DFT results

Within DFT-PBEsol, tantalum on the indium site (Ta(In)) in zinc-blende InP (uncharged, 2 unpaired e⁻) (remark: from a small supercell, whose images affect the defect strongly) is found to have a Ta–P distance to the 4 nearest P neighbors of 2.43 angstrom and a spring constant along the Ta–P axis for each of the 4 nearest P atoms of 8.9 eV/Å².
Ta on Al's site in zinc-blende AlP in F-43m (neutral, 2 unpaired electrons) was studied in DFT-HSE06, where its Ta–P distance to the 4 nearest P neighbors equals 2.44 angstrom and its spring constant along the Ta–P axis for each of the 4 nearest P atoms equals 9.7 eV/Å².